Formula	Method	Remark	Angle of contact [°]
titanium(0001) on TiSi-terminated Mn5Si3-structured pentatitanium trisilicide (0001)	r2SCAN+rVV10	-	42
Au(001) on WSi2(110) (molybdenum disilicide structure)	r2SCAN+rVV10	-	35
antimony(0001) on zirconia(001) (tetragonal zirconia type)	r2SCAN+rVV10	this method failed a lab check: a work of adhesion's change between two substrates	45
chromium(110) on Al-terminated 211 MAX-structured Ta2AlC(0001)	r2SCAN+rVV10	-	69
antimony(0001) on fluorite-structured lead fluoride (111)	r2SCAN+rVV10	this method failed a lab check: a work of adhesion's change between two substrates	81
bismuth(0001) on alumina(100) (β-gallia type)	r2SCAN+rVV10	this method failed a lab check: a work of adhesion's change between two substrates	80
zinc(0001) on zirconia(111) (baddeleyite type)	r2SCAN+rVV10	this method failed a lab check: a work of adhesion's change between two substrates	104
cadmium(0001) on silicon nitride (0001) (β-silicon nitride type)	r2SCAN+rVV10	this method failed its lab check	43
chromium(110) on ζ-Fe2N-structured dimolybdenum carbide (110)	r2SCAN+rVV10	-	70
ruthenium(0001) on Re-terminated rhenium diboride-structured rhenium diboride (0001)	r2SCAN+rVV10	-	41
chromium(110) on B-terminated aluminium diboride-structured titanium diboride (0001)	r2SCAN+rVV10	-	34
Cu3Au(111) on fluorite-structured cobalt disilicide (111)	r2SCAN+rVV10	-	24
nickel monoaluminide (110) on ζ-Fe2N-structured ditungsten carbide (101)	r2SCAN+rVV10	-	35
titanium nitride (001) on B-terminated aluminium diboride-structured zirconium diboride (0001)	r2SCAN+rVV10	-	61
cobalt aluminide (110) on Ta-terminated ε-Fe2N-structured ditantalum nitride (0001)	r2SCAN+rVV10	-	14
bismuth(0001) on wurtzite-structured zinc oxide (10−10)	r2SCAN+rVV10	this method failed a lab check: a work of adhesion's change between two substrates	55
lead(001) on N-terminated ε-Fe2N-structured ditantalum nitride (0001)	r2SCAN+rVV10	-	65
chromium(110) on C-terminated antiperovskite-structured Ti3AlC(001)	r2SCAN+rVV10	-	71
gold(001) on rock salt-structured hafnium nitride (001)	r2SCAN+rVV10	the work of adhesion missed its lab check	23
Cd(0001) on MoO2(010) (tugarinovite structure)	r2SCAN+rVV10	this method failed its lab check	72
palladium(111) on TaN-terminated ε-Fe2N-structured ditantalum nitride (10−11)	r2SCAN+rVV10	this method failed its lab check	8
gold(001) on Si-terminated W5Si3-structured pentatungsten trisilicide (110)	r2SCAN+rVV10	-	16